Calculated properties

[LDA] simple cubic elemental phosphorus (remark: doubtful): modulus of rigidity (Hill average) = 69.90 GPa, aggregate Young's modulus Y (VRH) = 176.6 GPa, Poisson's ratio νH in the Hill approximation = 0.263 [experiment: P (white, I-43m): shear modulus = 1.77 GPa, Young's modulus = 4.61 GPa, Poisson's ratio = 0.335]
[PET-OMat-S (machine-learned potential)] Gd2Ag2In (P4/mbm), on the lattice of Gd2Ni2In: modulus of rigidity (Hill average) = 29.31 GPa, aggregate Young's modulus Y (VRH) = 81.20 GPa, elastic stiffness coefficient c11 = 158.8 GPa, elastic stiffness coefficient c12 = 79.98 GPa, elastic stiffness coefficient c13 = 114.9 GPa, elastic stiffness coefficient c33 = 123.7 GPa